formula; symmetry; case; method; cell volume per atom [Å^3/atom]
MnNa₂O₄; Cmcm, No. 63; -; r2SCAN+U; 13.4
BaGeO₆S; P2₁/m, No. 11; -; DFT-r2SCAN; 13.8
Ag2Fe2ZrO5; P1; -; r2SCAN+U; 13.7
Cu₃W; P1, No. 1; -; DFT-r2SCAN; 12.7
MoIn₂O₃; P3, No. 143; -; DFT-r2SCAN; 15.2
LiAl2H7; C2/c; -; DFT-r2SCAN; 8.3
Na₇CsS₂₀; P2₁/c, No. 14; -; DFT-HSE06; 25.8
ZrAlMnO₅; P4mm, No. 99; -; r2SCAN+U; 12.8
Ta₃YN₆; P2₁2₁2₁, No. 19; -; DFT-r2SCAN; 12.2
ScBe3B2; P6/mmm; no spin; DFT-r2SCAN; 9.1
MgV3Si2O8; C2/c; -; r2SCAN+U; 9.8
SrBa₂Ge₂; P2₁/c, No. 14; -; DFT-r2SCAN; 35.7